Calculated properties

* SbSe2, point defect Bi_{Se} (3-fold site) in a sheet, 1 in 48: mBEEF (remark: doubtful) ionization energy 5.22 eV
* Cd3HgSe2Te2 (Pm), neutral Se vacancy (next to 3 Cd and 1 Hg), 32-atom cell, from the pure elements: HSE (remark: doubtful: it includes the strain energy of another functional's geometry) defect formation enthalpy ΔH_f 2.15 eV
* orthorhombic Al3In2P3Sb2 (#44): PET-OMat-S (machine-learned potential) B_0 58 GPa
* 2H-NbSe2, point defect Pt_{Nb}, 1 in 8: rVV10 substitution energy E_sub 1.73 eV